Calculated properties

At the LAK on r2SCAN geometries level, an In atom (bonded to 5 O at 2.01 to 2.19 Å) in amorphous In-Ga-Zn oxide (In:Ga:Zn = 4:1:1) (defect-free, quenched sample 7) (remark: such values missed their lab check, which had only other elements; a learned potential made the glass) shows a ¹¹⁵In NMR quadrupolar coupling parameter C_Q of 286 MHz.